| formula | space group | case | method | remark | result |
|---|---|---|---|---|---|
| the gas-phase reaction Pt(MeCp)Me3 + H2O → Pt(MeCp)Me2(OH) + CH4 | - | - | ωB97M(2)//PBE0-D3(BJ) | not checked against measurements; the barrier from the reactants' complex may be much higher | activation enthalpy at 298 K (one step, from separated reactants) 188.2 kJ/mol |
| corundum (alumina) | - | Co<sub>Al</sub> defect, defect charge -1, spin moment 3 μ<sub>B</sub>, concentration 1·10²⁰ cm⁻³, RTA solution at T = 300 K, neglecting scattering by free electrons and holes | HSE06 (partly with r2SCAN force constants) + T-matrix and Boltzmann transport | the same calculation in r2SCAN missed its lab check on dopants that give free carriers; the defect's scattering is probably a little low; leaves out scattering by the defect's spin or reorientation | phonon frequency (below which 50% of the heat is carried) 4.3 THz; phonon mean free path (below which 50% of the heat is carried) 51 nm |
| cubic Ni<sub>3</sub>Si (trinickel silicide) | Pm-3m, #221 | boron trapped by the silicon vacancy | r2SCAN | not checked against measurements | log10 of the vacancies per host atom needed to trap half of the B (100 °C) -33.2; log10 of the vacancies per host atom needed to trap half of the B (400 °C) -19.6; log10 of the vacancies per host atom needed to trap half of the B (800 °C) -13.4 |
| monoclinic hafnium oxide | P2<sub>1</sub>/c, #14 | Au<sub>Hf</sub> defect, charge +2, spin 1/2, about C1 symmetry, nucleus: O with 3 Hf at 2.15 to 2.20 Å, with the most spin | HSE06 | - | net p spin on the atom (in its PAW sphere) 0.644 electrons |